First-principles data

## Sn$_5$BiSe$_6$ in C2/m
DFT-r2SCAN results
lattice constant a: 7.258 Å
lattice constant b: 12.67 Å
lattice constant c: 7.599 Å

## Zr$_8$CN$_2$ (001) in C2/m, slab thickness = 9.7 Å
DFT-r2SCAN results
surface energy: 1.63 J/m2

## Zn$_3$GaO$_4$ in I$\bar{4}$2m
DFT-r2SCAN results
lattice constant a: 4.597 Å
lattice constant c: 9.179 Å

## Ta$_5$Nb$_2$Ni$_6$, (10$\bar{1}$1) thin film, slab thickness of about 8 Å, surface indexed in the ordered cell
HISS results
density of states within about 0.2 eV of the Fermi level: 0.611 states/eV per atom

## Mo3Co3Al2 in R32, (10-10) surface, 4.0 Å film
EAM (force field) results
surface energy: 1.59 J/m2

## Mg4Y3Cu2 in C2/m
DFT-r2SCAN results
shortest distance between two atoms: 2.638 Å

## Y6SbP2Se3 in P-1, S substituting for P, 1 in 6
DFT-r2SCAN results
lattice constant a: 4.087 Å
lattice constant b: 8.269 Å
lattice constant c: 9.204 Å
mean distance from the doped site to its 6 nearest neighbours: 2.831 Å
change in volume per atom: -0.349 %

## Co$_2$Se$_2$BrCl in P$\bar{1}$
r2SCAN+rVV10 results
remark: doubtful
mean electron mass: 0.70 m_e

## manganese ditelluride in P$\bar{3}$m1, aluminum atom occupying a manganese lattice site (Al$_{\mathrm{Mn}}$), 1 of 9 replaced
r2SCAN+rVV10 results
substitution energy: 0.43 eV

## SbAsAg2Se4 in P2/m
DFT-PBEsol results
volume: 21.7 Å³/atom

## CuSn2 in Pnma, (001) surface, 11.7 Å film
PET-MAD-S 1.6 (machine-learned potential) results
surface energy: 0.36 J/m2

## Fe$_2$NiTe$_2$, cobalt atom occupying an iron lattice site (Co$_{\mathrm{Fe}}$) in a sheet, 1 of 8 replaced
DFT-r2SCAN results
density of states within about 0.4 eV of the Fermi level: 0.598 states/eV per atom
spin polarisation near the Fermi level: -18.80 %
net spin moment of the cell: 26.97 μB
largest spin moment on one atom: 3.168 μB

## AuCrTe$_2$ (10$\bar{1}$0) in R$\bar{3}$m, slab thickness = 6.8 Å
DFT-r2SCAN results
surface energy: 0.53 J/m2

## Pb4F7I in Cmcm, neutral F vacancy (11-fold site), 24-atom cell, from the pure elements
r2SCAN+rVV10 results
defect formation energy: 5.30 eV

## SrRh$_2$Zn (10$\bar{1}$0) in R$\bar{3}$m, slab thickness = 7.6 Å
PET-MAD-S 1.6 (machine-learned potential) results
surface energy: 1.46 J/m2

## TaMo$_5$ (10$\bar{1}$0) in P$\bar{3}$m1, slab thickness = 11.6 Å
HSEsol+SOC results
calculated band gap: 0.00 eV